First-principles data

| Compound | System | Functional | Remark | Normal stress at 21% strain [GPa] |
|---|---|---|---|---|
| Ge solute occupying a host-atom site in the Σ5 (210)/[001] symmetric tilt GB of fcc Cu | 1 Ge atom per 0.14 nm² of GB, loaded normal to the GB at 0 K, lateral dimensions fixed, 30-site bicrystal, minimum width 3.6 Å, GB spacing 12 Å, strain relative to the clean bicrystal length, tension positive | r2SCAN meta-GGA | not fully relaxed | 6.2 |